DFT results

Q: What does BLYP give for neutral interstitial Mg (Mgᵢ) in Mg₃AsSb (Pmm2) (30-atom cell, μ_i = μ_i(pure element)) (remark: doubtful: it includes the strain energy of another functional's geometry)?
A: The energy of formation is 1.10 eV.